{"compound": "Pb2HfSnO6", "space_group": "P4/mmm, No. 123", "method": "PBEsol", "calculated VBM–CBM gap [eV]": 2.38}
{"compound": "SnSi4C3Ge2", "space_group": "P3m1, No. 156", "method": "rVV10", "calculated VBM–CBM gap [eV]": 0.00}
{"compound": "rock-salt tin(II) telluride", "space_group": "Fm-3m, No. 225", "method": "HSE06", "calculated VBM–CBM gap [eV]": 0.20, "experimental value": "band gap 0.18 eV (NaCl type, 300 K)"}
{"compound": "Ba2ZrTiS6", "space_group": "P-3m1, No. 164", "system": "-1.2% isotropic strain within the (11-20) plane", "method": "PBEsol", "calculated VBM–CBM gap [eV]": 0.00}
{"compound": "InAl5P2As4", "space_group": "Pmm2, No. 25", "method": "PBE0@PBE", "calculated VBM–CBM gap [eV]": 2.51}
{"compound": "Sr3ZrHfTiO9", "space_group": "Amm2", "method": "r2SCAN", "calculated VBM–CBM gap [eV]": 3.21}
{"compound": "Ge3Si5", "space_group": "Cm, No. 8", "system": "+1.5% isotropic strain within the (100) plane", "method": "HSE06@PBE", "calculated VBM–CBM gap [eV]": 0.68}
{"compound": "Cu2AlGaSe4", "space_group": "P-3m1", "method": "PBE", "calculated VBM–CBM gap [eV]": 0.43, "experimental value": "CuAl0.5Ga0.5Se2 (alloy): band gap 2.21 eV (single crystal, 10 K, from A exciton series, wavelength-modulated reflectivity)"}
{"compound": "tetragonal BaTiO3", "space_group": "P4mm", "system": "-2% biaxial strain in the (001) plane", "method": "HSE06", "calculated VBM–CBM gap [eV]": 3.43, "experimental value": "unstrained BaTiO3 (tetragonal, P4mm): band gap 3.2 eV"}
{"compound": "CdO (cadmium(II) oxide)", "system": "freestanding sheet, at the lattice parameters of SnO", "method": "HSE06", "calculated VBM–CBM gap [eV]": 1.37}
{"compound": "K3As", "space_group": "Fm-3m", "method": "HSE06", "calculated VBM–CBM gap [eV]": 1.37}
{"compound": "edgarbaileyite (Hg6Si2O7)", "system": "uniaxial strain ∥ [100]: +0.8%", "method": "HSE06@PBE", "calculated VBM–CBM gap [eV]": 2.01}